First-principles data

Calculations on the RuNb2(11-20) surface (No. 164) (9.0 Å film) with r2SCAN yield a work function of 4.4 eV. With HSE06, we obtain for a (110) film of AlMoTi2 (about 14 Å thick) a work function of 4.6 eV. Calculations on the Rh2RuZr3(10-10) surface (No. 164) (8.0 Å film) with HSE06 yield a work function of 3.6 eV. Calculations on the Ru3V(0001) surface (No. 194) (8.4 Å film) with mBEEF yield a work function of 4.6 eV. With HSE12, we obtain for the Sn2RhLa(001) surface (No. 63) (9.2 Å film) a work function of 4.2 eV. With LDA, we obtain for the In6CuSb2(10-10) surface (No. 189) (6.8 Å film) a work function of 4.3 eV. With optB86b-vdW+SOC, we obtain for a sheet of Ag2MoBr6 (R-3) (1 layer) a work function of 6.0 eV. Calculations on a (100) film of ZrPd2Cu (about 8 Å thick ({110} on the underlying tetragonal axes), with Ni for the outermost Cu) with r2SCAN yield a work function of 4.2 eV.